DFT results

formula & symmetry & method & volume [A^3/atom] \\
\hline
VIrAl$_2$ & P4/mmm, no. 123 & r2SCAN & 13.9 \\
B$_2$Al$_4$AsSb$_5$ & P3m1, no. 156 & BLYP & 26.5 \\
sodium lanthanum indium chloride NaLaIn2Cl6 & R3 & r2SCAN+rVV10 & 30.4 \\
Ti3VC2 & R-3m & N12 & 12.1 \\